* bare Ni(111) slab, surface Ni atom (bonded to H and 9 Ni, and to N of the adsorbate; 0.2 Å above the adsorbate-free surface's top heavy atom) beside the adsorbed product of the step NH3 → NH2* + H* (NH3 dissociates at a bond to H), adsorption density 1.20 nm⁻²: RPBE ΔSCF on r2SCAN+rVV10 geometries (remark: the product may have lower forms; about the mean of a spin-split line) Ni 2p3/2 CLS relative to the substrate component 0.14 eV